Crystal  Symmetry  Case  Theory  Remark  Result
PtPd3Ge4  Cmc21  -  PBEsol  -  calculated band-gap energy 0.00 eV
Pb2 Pd1  I4/mcm  Ag_Pd, 1 in 8  rSCAN  doubtful: it includes the strain energy of another functional's geometry  substitution energy E_sub 0.75 eV
C3 Hf1 N1 Zr3  Amm2  -  PBE  -  density 8.193 g/cm³; avg. NN distance r_NN 2.326 angstrom; a-axis lattice constant 3.301 angstrom; length of lattice vector b 9.334 angstrom; unit-cell edge length c 6.606 angstrom; mean bond length at the N site for 6-fold coordination 2.341 angstrom
Ru2 Ta1 Ti1  P4/mmm  (110) face, 6.5 Å film  PBEsol  -  work function 4.68 eV
Ag1 P2 S6 Sc1  P-31c  2D slab, 1 layer  PBE+D3(BJ)  -  avg. NN distance r_NN 2.164 angstrom; vertical height h between the lowest and highest atoms 3.368 angstrom; a-axis lattice constant 6.125 angstrom
Ir1 O4 W1  P21/c  (001) face, 7.8 Å film  r2SCAN  -  density of states N(E) averaged over approximately E_F ± 0.2 eV 0.435 states/eV per atom
MnP-type ZrTe  Pnma  -  PBE  -  density of states N(E) averaged over approximately E_F ± 0.2 eV 0.407 states/eV per atom
zirconium sulfocarbide MAX phase  P63/mmc  P_C, 1 in 8  r2SCAN  -  a-axis lattice constant 3.468 angstrom; unit-cell edge length c 12.22 angstrom; average bond length at the dopant site (6 nearest neighbors) 2.493 angstrom; per-atom volume change ΔV/V_0 2.524 %
Ag1 Al3 Cu1  P3m1  -  MACE-MPA-0 (machine-learned potential)  -  C44 25.22 GPa
C1 N1 Ti2  P4/mmm  under +1% of biaxial strain in the (001) plane  PBEsol  -  density of states N(E) averaged over approximately E_F ± 0.4 eV 0.308 states/eV per atom
Ca1 Li1 Mg2  P4/mmm  neutral Li_Mg, 32-atom cell  PBE  -  avg. 1NN radial relaxation around the defect (+ outward, − inward) 0.004 angstrom; maximum change in position of a host atom 0.039 angstrom
half-Heusler MnPtSb  -  (110) face, 6.6 Å film  r2SCAN  doubtful  density of states N(E) averaged over approximately E_F ± 0.2 eV 0.343 states/eV per atom; spin polarisation of the electronic states near the Fermi level 26.88 %